According to HSE06 hybrid DFT, Au₈Zn₂In (#12) has a DOS within ~0.4 eV of EF of 0.235 states/eV per atom.
According to r2SCAN meta-GGA, W2Ge (P-31m) has an atomic volume of 18.6 Å^3/atom.
At the LAK level, Sn₄Ge₄SeSTe₆ (#2) shows a calculated bandgap of 0.18 eV.
According to DFT-LDA, Ti₄AlN₃ (#194) (remark: doubtful: it includes the strain energy of another functional's geometry) has an enthalpy of formation of -1.88 eV atom⁻¹.
According to DFT (PBEsol), Ta₈NiC₄S₈ (#166) (+0.5% (0001) biaxial strain) has an atomic volume of 14.8 Å^3/atom.
According to BEEF-vdW, Sc₃HfCo₄ (#47) (+1.5% (001) biaxial strain) has a DOS within ~0.2 eV of EF of 0.428 states/eV per atom, a DOS spin polarization near EF of 46.54 % and a largest local spin magnetic moment μ_spin of 0.645 μB.
At the r2SCAN meta-GGA level, TlIrCrO₆ (#149) (remark: doubtful) shows an enthalpy of formation of -1.22 eV atom⁻¹.
According to r2SCAN+D3(BJ), Ti₂Pt₃S₆Se₄ (#156) has a ρ of 6.554 g cm⁻³, an avg. NN distance rNN of 2.452 Å, a lattice parameter a of 3.555 Å, a unit-cell parameter c of 27.53 Å and an average nearest-neighbor distance at the 6-coordinate Ti site of 2.503 Å.
At the r2SCAN+D3(BJ) level, In₃Ga₅Se₅S₃ (#156) (at a pressure of 2 GPa) shows an atomic volume of 23.8 Å^3/atom.
At the HSE06 hybrid DFT level, Y2Se3 (R-3) shows a calculated minimum direct energy gap of 3.147 eV.
According to DFT (PBEsol), Zr2Mo2CrC5 (R3m) (-1% uniaxial strain along [0001]) has a total magnetic moment per atom of 0.16 μB per atom.
According to DFT (PBEsol), BaSrCuAsO (#2) (remark: doubtful) has a low-frequency dielectric constant of 24.6.
At the HSE06 hybrid DFT level, Ti₂V₆C₄AsP₃ (#8) shows a DOS within ~0.4 eV of EF of 0.286 states/eV per atom.
At the HSE06+D3(BJ) level, Mg₂ScAs₂ (#164) (-1% (10-10) biaxial strain) shows a calculated bandgap of 0.00 eV.
According to PET-OMat-S (machine-learned potential), NbCu4 (R-3m) has an atomic volume of 13.5 Å^3/atom.
According to WC, ordered FeSn₀.₈Si₀.₂ (#123) has a total magnetic moment per atom of 0.00 μB per atom.
According to DFT (PBEsol), Tl2NbBr2I4 (I4/mmm) has a calculated bandgap of 0.00 eV.
According to SevenNet-l3i5 (machine-learned potential), Pt₇NiGe₄ (#12) has a Hill-averaged shear modulus GH of 29.00 GPa, a Young's modulus E in the Hill approximation of 82.67 GPa, a Poisson's ratio νH in the Hill approximation of 0.425, a longitudinal acoustic velocity (polycrystalline average) of 3.803 km s⁻¹, a vt (polycrystal) of 1.371 km s⁻¹ and a ΘD (elastic) of 186.5 K.
According to SG4, Ti₄NbGa₃ (#139) has a reflectance (589 nm) of 58.66 %, an index of refraction n for 589 nm light of 3.913, an absorption index k at 589 nm of 3.705, an index of refraction n for 193 nm light of 1.323 and an absorption index k at 193 nm of 2.340.
At the r2SCAN meta-GGA level, Mg₂GeTe₄ (#121) shows a directional harmonic mean hole mass ⟨1/mh*⟩⁻¹ of 0.548 m₀, a Hill-averaged shear modulus GH of 10.14 GPa, a Young's modulus E in the Hill approximation of 26.70 GPa, a C11 of 36.68 GPa and a C12 of 13.89 GPa.
According to rVV10, C₆H₈F₄Hg₂N₂ (#2) (remark: doubtful) has a directional harmonic mean hole mass ⟨1/mh*⟩⁻¹ of 1.860 m₀.
At the EAM (force field) level, Fe₃CoPd₄ (#123) shows an atomic volume of 13.3 Å^3/atom.
According to PBEsol+DMFT, HfMn₃Ga₈ (#156) (at a pressure of 1.5 GPa) has a largest screened d-shell local moment in the paramagnetic phase of 3.599 μB and a largest equal-time local magnetic moment of any d shell of 3.730 μB.
According to r2SCAN meta-GGA, Al7N5P2 (R3m) has a DOS within ~0.4 eV of EF of 0.089 states/eV per atom.
At the r2SCAN meta-GGA level, Au₂Sn₃Pb (#132) shows an atomic volume of 26.0 Å^3/atom.
According to r2SCAN meta-GGA, Ca₂CrP₃ (#2) (-3% (001) biaxial strain) has an atomic volume of 19.6 Å^3/atom.
At the DFT (PBEsol) level, BaSrHf₂O₆ (#123) shows a ρ of 8.044 g cm⁻³, an avg. NN distance rNN of 2.223 Å, a lattice parameter a of 4.121 Å, a unit-cell parameter c of 8.241 Å and an average nearest-neighbor distance at the 6-coordinate Hf site of 2.060 Å.
According to HSEsol, NaLi2AgI4 (Ama2) (remark: doubtful: it includes the strain energy of another functional's geometry) has a relative energy vs. I-42m ordering of -0.761 meV/atom.
According to WC, BaPdAuGa (#160) has a DOS within ~0.2 eV of EF of 0.532 states/eV per atom and an average band velocity magnitude at EF of 5.928 10⁵ m/s.
According to v2-sregTM, CoIr₃Ge₂ (#187) (at a pressure of 2 GPa) has a DOS within ~0.2 eV of EF of 0.600 states/eV per atom.
At the DFT (PBEsol) level, IrAgNi₂Al₄ (#107) shows a lowest optical-branch frequency at the BZ center (negative for an imaginary mode) of 101.6 1/cm.
According to mBEEF, ScFeCo (#74) has a total magnetic moment per atom of 1.01 μB per atom.